Calculated properties

| formula | symmetry | case | theory | remark | result |
|---|---|---|---|---|---|
| BaSrZnAs2 | Cmc21 | (100) surface, ending in BaSrZnAs2 over BaSrZnAs2, from the bulk band edges | r2SCAN+rVV10 | - | IP 3.6 eV |
| tantalum zinc nitride (Ta3Zn2N) | P4_132, cubic | (100) surface, a half layer of TaN termination above Zn | r²SCAN | - | mean surface excess energy per unit area 2.84 J/m²; average isotropic surface stress (positive = tensile) 2.3 N/m |
| La4Si2O7Se3 | I4_1/amd, tetragonal | F_{O} center, site 32i at 0.12 0.11 0.04 | r2SCAN with HSE06 band edges | - | (+1/−1) CTL above the VBM 2.57 eV; (+1/−1) CTL below the CBM 0.76 eV |
| CrGeSbO6(110) slab | P4_2nm, tetragonal | 3 O termination above Cr2Ge2Sb2O6 | r2SCAN+U | - | filled surface-state position with respect to the VB maximum 1.00 eV; energy separation of unfilled surface states below the conduction-band bottom 0.74 eV; tensile surface stress τ averaged over in-plane directions 0.8 N/m |
| cobalt gallium germanide (Co3GaGe2) | P6/mmm, hexagonal | (10-11) surface, 2 Co termination above Ge | r²SCAN | - | E_vac − E_F 4.3 eV |
| Ba2CaWO6 | I4/m | (001) surface, ending in O over 2 Ba, from the bulk band edges | HSE06 | - | EA 0.9 eV |
| Sr4Bi2O9 | P21/c | interstitial H | r2SCAN with HSE06 band edges | further charges may be stable | (+1/−1) CTL above the VBM 1.99 eV; (+1/−1) CTL below the CBM 0.37 eV |
| ordered MgSe0.5S0.5 | R-3m, rhombohedral | F_{Se} center | r2SCAN with HSE06 band edges | - | (+1/0) CTL above the VBM 2.88 eV; (+1/0) CTL below the CBM 0.02 eV |
| calcium lanthanum selenide (CaLa2Se4) | I-42d, tetragonal | (100) surface, a half layer of Se termination above La, 2 Se and 2 La, from the bulk band edges | r2SCAN+rVV10 | - | IP 5.0 eV |
| SbS2(31-2) slab | C2/m, monoclinic | S termination above S, S and SbS | r2SCAN+rVV10 | - | tensile surface stress τ averaged over in-plane directions -0.2 N/m |
| zinc-blende BAs | - | interstitial Be diffusion, charge state +2 | CCSD(T) embedded in RPA+ | The region's orbitals weren't clearly set apart from the rest in both structures, so the two regions may not be alike; The program warned of embedding_orbital_count_uncertain; this method missed its lab check | barrier to long-range migration in 3D 1.20 eV |
| Sc2SbSe(011) slab | Pmmn, orthorhombic | Se termination above Sc | r²SCAN | - | tensile surface stress τ averaged over in-plane directions 0.9 N/m |
| 2H-MoS2 | - | W_{Mo}–H_{i} | r²SCAN | - | complex binding energy (energy cost of separating the pair) for W_{Mo}^0 + H_{i}^+1 → (W_{Mo}-H_{i})^+1 -0.04 eV; complex binding energy (energy cost of separating the pair) for W_{Mo}^0 + H_{i}^0 → (W_{Mo}-H_{i})^0 -0.03 eV; complex binding energy (energy cost of separating the pair) for W_{Mo}^0 + H_{i}^-1 → (W_{Mo}-H_{i})^-1 -0.04 eV |
| RhSbSe | P2_13, cubic | P_{Se} center, in the growth that favours it most | r2SCAN with HSE06 band edges | - | E_f(q = 0, E_F = E_VBM) 1.24 eV; E_f(q = -1, E_F = E_VBM) 1.25 eV |
| GeF2 | P212121 | (010) surface, ending in half a plane of Ge over F, F, F, F, 2 Ge and F, from the bulk band edges | r2SCAN+rVV10 | - | EA 2.2 eV |
| Hf2ZrPt4Sb4 | I-42m | Ge on Sb's site, site 4e at 0 0 0.27 | HSE06 | - | (0/−1) CTL above the VBM 0.02 eV; (0/−1) CTL below the CBM 1.45 eV |